Calculated properties

Crystal & Space group & Case & Theory & Modulus of rigidity (G) [GPa] & Modulus of elasticity in tension [GPa] \\
\hline
AgCs$_2$CuF$_8$ & Immm & - & r2SCAN+rVV10 & 14 & 35 \\
NaAlO2 & P41212 & - & DFT-r2SCAN & 42.9 & 110 \\
Au$_2$La & Imma & - & DFT-PBE & 14 & 39 \\
Ba$_2$Bi$_2$Cd & Ibam & - & r2SCAN+rVV10 & 15.3 & 39.7 \\
K$_2$NbO$_6$W & Fm-3m & - & DFT-PBE & 118 & 292 \\
Ta3VC4 & Pm-3m & - & DFT-r2SCAN & 232 & 560 \\
B$_2$Ir$_5$Y$_2$ & R-3m & - & DFT-PBE & 96.9 & 253 \\
RuSiY & P4/nmm & no spin & DFT-r2SCAN & 65 & 163 \\
CdCuO$_4$V & Cmcm & - & DFT-r2SCAN & 35.7 & 97 \\
AgIn$_2$Pd$_2$Tb & P-3m1 & - & DFT-PBE & 25.7 & 70 \\
Zr3Be4As & R-3m & - & r2SCAN+rVV10 & 89.6 & 218 \\
Li2Al4O7 & C2/m & - & DFT-r2SCAN & 132.5 & 316 \\
LaOSbZn & P4/nmm & - & DFT-r2SCAN & 27 & 72 \\
Au$_5$Gd$_2$Mg$_3$ & R-3m & - & DFT-PBE & 23 & 63 \\
AuSeTl & Pmma & - & r2SCAN+rVV10 & 7 & 19 \\
BBeZr & P6$_3$/mmc & - & DFT-r2SCAN & 157.3 & 364 \\